DFT results

According to r2SCAN meta-GGA, Cd substituting for In (4-fold site) in KAu4In6 in P-6m2 (16.7% Cd) has a density of electronic states g(E) within roughly 0.4 eV on either side of the Fermi level of 0.319 states/eV per atom.

At the PET-OMat-S (machine-learned potential) level, IrCo₂Ni in P2₁/m shows a GH of 108.7 GPa, an E_VRH of 276.5 GPa, a Poisson's ratio (Voigt–Reuss–Hill average) of 0.272, a longitudinal wave speed cL in a polycrystal of 5.197 km s⁻¹, a polycrystalline shear wave velocity of 2.910 km s⁻¹ and a Debye temperature derived from elastic moduli of 422.1 K.

At the DFT (PBE) level, Mn(Co) (q = 0) in MnCoF₄ in Cmm2 (supercell size: 24 atoms) shows a M_tot per cell of 2 μB and a highest spin moment of any atom of 4.449 μB.

According to HSE06@PBE, the (110) surface of chalcopyrite CdSiAs2 in I-42d (6.3 Å film) has a calculated minimum direct band gap of 1.005 eV. In experiments on CdSiAs2 (chalcopyrite, I-42d), the band gap is 1.52 eV (300 K, direct, undoped).

At the DFT (PBE) level, the (10-10) surface of wurtzite InP in P63mc (3.6 Å film) shows an E_surf of 0.4 J m⁻². In the lab, InP (F-43m) shows a surface energy of 0.86 J/m² (single crystal, (110) face, indentation bend fracture).

At the DFT (PBE) level, Mo substituting for Ti in TiNbRu2 in Fm-3m (12.5% Mo) (remark: doubtful) shows a density of electronic states g(E) within roughly 0.4 eV on either side of the Fermi level of 0.877 states/eV per atom and a spin polarization near the Fermi level of 1.62 %.

At the HSE06 hybrid DFT level, Ga₄AlP₂As₃ in R3m shows a calculated minimum direct band gap of 1.830 eV.

At the HSE06@PBE level, the (100) surface of GaAl₄P₅ in I4̄ (d_slab = 4.3 Å) shows a calculated minimum direct band gap of 1.275 eV.

According to DFT-LDA, the (10-10) surface of RbC8 in P6/mmm (8.6 Å film) has a work function φ of 2.8 eV.

According to PBE+D3(BJ), V₂PAsS₆ in Cm has an average layer spacing d_avg of 6.080 Å.

At the PBE0@PBE level, InGaMgO₄ in R3m shows a calculated electronic band gap of 4.1 eV.

According to DFT (PBE), the (001) surface of Ta3Ge4Si2 in C222 (13.3 Å film) has a density of electronic states g(E) within roughly 0.2 eV on either side of the Fermi level of 0.650 states/eV per atom.

According to HSE06@PBE, the (100) surface of hafnium germanate (HfGeO₄) in Cmmm (d_slab = 9.8 Å) has a calculated minimum direct band gap of 2.187 eV.

At the DFT (PBEsol) level, a 2D form of MoWReS₅Se (remark: doubtful) shows a density of electronic states g(E) within roughly 0.4 eV on either side of the Fermi level of 0.452 states/eV per atom.

At the HSE06@PBE level, the (0001) surface of β-trisilicon tetranitride in P6₃/m (d_slab = 4.4 Å) shows a CBM depth below vacuum of 4.1 eV. In the lab, Si3N4 (amorphous) shows an electron affinity of 2.1 eV.

According to PBE+D3(BJ), Ta(W) (q = 0) in TaWSSe₃ in P3m1 (24-atom simulation cell, with respect to the elemental phases) has a defect formation energy of -0.9 eV.

At the DFT (PBEsol) level, TiAl₂ in I4₁/amd shows a calculated electronic band gap of 0.0 eV.

At the PBEsol+D3 level, the (110) surface of beta-carborundum (6.2-Å-thick slab passivated with hydrogen) (remark: doubtful: it includes the strain energy of another functional's geometry) shows an E_surf with the bulk solid and H₂ molecules as reference states of 0.026 J m⁻².

At the r²SCAN+D3(BJ) level, a 2D form of indium(II) telluride (InTe) in P6₃/mmc (2-layer slab) shows a cleavage energy Ecl of 0.2 J m⁻².

At the DFT (PBEsol) level, gallium sesquioxide (Ga₂O₃) in R3̄ shows a D_calc of 6.104 g/cm^3, an average distance from each atom to its closest neighbor of 1.918 Å, a unit cell dimension a of 5.040 Å, a lattice constant c of 13.91 Å and an average distance from Ga to its 6 nearest neighbors of 2.014 Å. Measurements on Ga2O3 (corundum, R-3c) find a density of 6.44 g/cm³ (calculated from unit cell).

According to DFT (PBE), Se(Te) in Mo₃TlTe₃ in P6₃/m (doped with 8.33% selenium) has a unit cell dimension a of 9.719 Å, a lattice constant c of 4.599 Å, a ⟨dNN⟩ (dopant site, 4-fold coordination) of 2.670 Å and a change in cell volume per atom of -0.590 %.

According to DFT (PBEsol), the (010) surface of marcasite iron ditelluride in Pnnm (d_slab = 12.3 Å) has a magnetic moment of 0.3 μ_B/atom.

At the HSE06@PBE level, potassium hexafluorobismuthate(V) (KBiF₆) in P4₂/mcm shows a calculated energy gap between occupied and unoccupied states of 5.226 eV.

According to DFT (PBEsol), PbCdTe₂ in R3̄m (remark: doubtful) has a density of electronic states g(E) within roughly 0.2 eV on either side of the Fermi level of 0.123 states/eV per atom.